First-principles data

| compound | system | functional | remark | energy relative to the polar Pca21 film [meV per formula unit] |
|---|---|---|---|---|
| Y-doped polar orthorhombic ZrO2 (Pca2₁) with Y on 6.25% of cation sites and charge-compensating vacancies on 1.56% of O sites | in-plane lattice fixed to the polar phase's (001) plane at +1% biaxial strain, most stable orientation of this phase, one Zr30Y2O63 special quasirandom structure | GGA-PBEsol | not checked against measurements | -4.9 |
| Ge-doped t-ZrO2 (P42/nmc, 6.25% Ge on cation sites) | in-plane lattice fixed to the polar phase's (001) plane at -3% biaxial strain, most stable orientation of this phase, one Zr30Ge2O64 special quasirandom structure | r2SCAN+rVV10 | this method missed its lab check | -48.8 |
| polar orthorhombic (Pca21) Hf0.5Zr0.5O2 with Ca on 3.12% of the cation sites and compensating vacancies on 1.56% of the O sites | clamped to the polar phase's (111) plane at 0% biaxial strain, in its own lowest orientation, one quasi-random Zr16Hf15CaO63 cell | HSE06 on r2SCAN+rVV10 geometries | not checked against measurements | 0.0 |
| antipolar orthorhombic (Pbca) ZrO2 with Ba on 3.12% of the cation sites and compensating vacancies on 1.56% of the O sites | clamped to the polar phase's (001) plane at -3% biaxial strain, in its own lowest orientation, one quasi-random Zr31BaO63 cell | HSE06 on r2SCAN+rVV10 geometries | not checked against measurements | -74.7 |
| antipolar o-ZrO2 (Pbca) with Ti substituted at 6.25% of the cation sites | in-plane lattice fixed to the polar phase's (001) plane at -2% biaxial strain, most stable orientation of this phase, one Zr30Ti2O64 special quasirandom structure | HSE06 on r2SCAN+rVV10 geometries | not checked against measurements | -24.1 |
| La-doped monoclinic Hf0.5Zr0.5O2 (P21/c) with La on 6.25% of cation sites and charge-compensating vacancies on 1.56% of O sites | in-plane lattice fixed to the polar phase's (001) plane at -2% biaxial strain, most stable orientation of this phase, one Hf15Zr15La2O63 special quasirandom structure | r2SCAN+rVV10 | not checked against measurements | -3.4 |
| antipolar Pbca-ZrO2 with 6.25% of the host cations replaced by scandium and 1.56% of the oxygen sites left vacant to compensate | in-plane lattice fixed to the polar phase's (111) plane at -1% biaxial strain, most stable orientation of this phase, one Zr30Sc2O63 special quasirandom structure | GGA-PBEsol | not checked against measurements | -10.2 |
| Ga-doped polar orthorhombic Hf0.5Zr0.5O2 (Pca2₁) with Ga on 6.25% of cation sites and charge-compensating vacancies on 1.56% of O sites | in-plane lattice fixed to the polar phase's (001) plane at +1% biaxial strain, most stable orientation of this phase, one Hf15Zr15Ga2O63 special quasirandom structure | r2SCAN+rVV10 | not checked against measurements | -4.9 |
| Y/Nb co-substituted ZrO2 (monoclinic, P21/c) with cation fractions of 6.25% and 6.25%, respectively | in-plane lattice fixed to the polar phase's (001) plane at -2% biaxial strain, most stable orientation of this phase, one Zr28Y2Nb2O64 special quasirandom structure | r²SCAN | not checked against measurements | -34.8 |
| tetragonal (P42/nmc) HfO2 | clamped to the polar phase's (101) plane at 0% biaxial strain, in its own lowest orientation | HSE06 on r2SCAN+rVV10 geometries | the same calculation in r2SCAN+rVV10 missed its lab check | 79.7 |
| polar orthorhombic (Pca21) HfO2 with Ce on 6.25% of the cation sites | in-plane lattice fixed to the polar phase's (111) plane at -2% biaxial strain, most stable orientation of this phase, one Hf30Ce2O64 special quasirandom structure | GGA-PBEsol | not checked against measurements | -0.4 |
| Mg-doped polar orthorhombic Hf0.5Zr0.5O2 (Pca2₁) with Mg on 3.12% of cation sites and charge-compensating vacancies on 1.56% of O sites | in-plane lattice fixed to the polar phase's (111) plane at +3% biaxial strain, most stable orientation of this phase, one Zr16Hf15MgO63 special quasirandom structure | r²SCAN | not checked against measurements | 0.0 |
| Sr-doped polar orthorhombic ZrO2 (Pca2₁) with Sr on 3.12% of cation sites and charge-compensating vacancies on 1.56% of O sites | in-plane lattice fixed to the polar phase's (001) plane at -3% biaxial strain, most stable orientation of this phase, one Zr31SrO63 special quasirandom structure | LDA | not checked against measurements | -61.0 |
| Ca-doped, O-deficient tetragonal HfO2 (P42/nmc) with Ca on 3.12% of cation sites and compensating vacancies on 1.56% of O sites | in-plane lattice fixed to the polar phase's (001) plane at 0% biaxial strain, most stable orientation of this phase, one Hf31CaO63 special quasirandom structure | HSE06 on r2SCAN+rVV10 geometries | the same calculation in r2SCAN+rVV10 missed its lab check | 60.6 |
| antipolar orthorhombic (Pbca) Hf0.5Zr0.5O2 with Sc on 6.25% of the cation sites and compensating vacancies on 1.56% of the O sites | clamped to the polar phase's (001) plane at +3% biaxial strain, in its own lowest orientation, one quasi-random Hf15Zr15Sc2O63 cell | r²SCAN | not checked against measurements | -20.3 |
| polar orthorhombic (Pca21) Hf0.5Zr0.5O2 with Ti on 6.25% of the cation sites | in-plane lattice fixed to the polar phase's (001) plane at -2% biaxial strain, most stable orientation of this phase, one Hf15Zr15Ti2O64 special quasirandom structure | GGA-PBEsol | not checked against measurements | -19.8 |